We ran r2SCAN meta-GGA on Mg5B2 in P-6m2 and found that its formation energy from the elements is -0.1 eV per atom.
We ran r2SCAN+rVV10 on NbSeF2 in Imma and found that its formation energy from the elements is -2.4 eV per atom.
We ran r2SCAN+U on rutile MnF2 in P42/mnm and found that its formation energy from the elements is -3.0 eV per atom. As measured, it has a formation enthalpy of -190 kcal/mol (298 K).
When AlSiNSeF2 in P21/c is calculated with r2SCAN+rVV10, the formation energy from the elements is -2.1 eV per atom.
We ran r2SCAN meta-GGA on CoGeS3 in P42/mnm and found that its formation energy from the elements is -0.4 eV per atom.
We ran r2SCAN+rVV10 on YGa3O6 in P21/c and found that its formation energy from the elements is -2.6 eV per atom.
When W2Mo2Mn in P4/nmm is calculated with r2SCAN meta-GGA, the formation energy from the elements is 0.0 eV per atom.
When Zn5Te3Se2 in P1 is calculated with r2SCAN+rVV10, the formation energy from the elements is -0.6 eV per atom.
When FeCo2Ga2Ge in Cmmm is calculated with revTPSS, the formation energy from the elements is -0.2 eV per atom.
We ran r2SCAN+rVV10 on ScTi3Sb4 in P-3m1 and found that its formation energy from the elements is -0.7 eV per atom.
We ran r2SCAN+rVV10 on Ni3PdSb3 in R-3m and found that its formation energy from the elements is -0.3 eV per atom.
When Cu2GeO5 in Pnma is calculated with r2SCAN meta-GGA, the formation energy from the elements is -0.9 eV per atom.